ScTl in P4/mmm | r²SCAN | EFG tensor eigenvalue Vzz for Sc 1.31 ×10²¹ V/m² | Sc-site field-gradient asymmetry parameter 0.00 | Sc quadrupolar coupling constant CQ (absolute value) 6.97 MHz | frequency of the uppermost Sc NQR line 1.49 MHz | EFG tensor eigenvalue Vzz for Tl -35.0 ×10²¹ V/m² | Tl-site field-gradient asymmetry parameter 0.00
Ba2In6Sn3 in P-62m | r²SCAN | ε1 at 633 nm -5.7 | imaginary dielectric function ε2(633 nm) 25
TmCuPb in P63mc | r²SCAN | Pb 6p orbital occupancy per atom 3.3 | lead 6p band centre (filled states only, Fermi level at zero) -2.90 eV
Fe2SbI8 in Cm | r2SCAN+U+rVV10 | maximum spin moment within an atomic sphere 3.80 μB
Pd4Au3Sb in I4/mmm | r²SCAN | color coordinate L* 81 | colour parameter a* -1 | CIE b* 4 | chroma C* 5
LaY2Mg6 in P6/mmm | r²SCAN | color coordinate L* 85 | colour parameter a* 0.00 | CIE b* 2 | chroma C* 2
Pd4Pt4Sn in I4/mmm | r²SCAN | minimum Pt–Pt interatomic distance 2.78 Å | dNN(Pd–Sn) 2.79 Å
La2AgZn2 in P4/mbm | r²SCAN | EFG tensor eigenvalue Vzz for Zn -0.71 ×10²¹ V/m² | Zn-site field-gradient asymmetry parameter 0.33 | Zn quadrupolar coupling constant CQ (absolute value) 2.10 MHz | frequency of the uppermost Zn NQR line 0.617 MHz
Sc4In in I4/m | r²SCAN | magnetisation μ0M 0.25 T | spin polarization at the Fermi level 10 %
La5AuSe4 in Immm | r2SCAN+rVV10 | unscreened intraband plasma energy 2.38 eV | minimum unscreened plasma energy over polarizations 1.77 eV | energy of the lowest-lying plasmon 11.47 eV | −ε1/ε2 at 633 nm 0.47 | solar absorptance αs (opaque) 51 % | luminous transmittance T_lum for a 10 nm thin film 70 %
CaRhGa2 in Cmcm | r²SCAN | Drude plasma energy ħΩ_p 5.05 eV | √⟨v_F²⟩ 6.12 ×10⁵ m/s | ρ·λ 12.7 ×10⁻¹⁶ Ω m² | min. plasma freq. 3.50 eV | maximum Drude plasma frequency 5.66 eV | resistivity × MFP along the best axis 9.88 ×10⁻¹⁶ Ω m²
Na2SrMnV2O8 in P21/c | r2SCAN+U | formation energy per atom -2.57 eV per atom
TlCuMnTeSe2 in P21/m | r²SCAN | bandgap calculated with spin–orbit coupling (SOC) 0.00 eV
BaPd2GaSb in P4/nmm | r²SCAN | Drude plasma energy ħΩ_p 3.92 eV | √⟨v_F²⟩ 5.10 ×10⁵ m/s | ρ·λ 18.1 ×10⁻¹⁶ Ω m² | min. plasma freq. 3.80 eV | maximum Drude plasma frequency 3.98 eV | resistivity × MFP along the best axis 17.3 ×10⁻¹⁶ Ω m²
InRuF6 in C2/m | HSE06 | theoretical direct gap Eg^dir 2.89 eV
Tm2GeAt2 in P-3m1 | r2SCAN+rVV10 (remark: 4f levels left out) | formation energy relative to the convex hull 0.0 meV/atom | mass per unit volume 8.47 g/cm3 | formation energy E_f calculated with spin–orbit coupling (SOC) -1.157 eV per atom